Calculated properties

TeS [P1], -2% biaxial strain in the (001) plane; r²SCAN (remark: doubtful: it relaxed to a cell whose proportions differ from the given one's by over 8%); static k value 13.3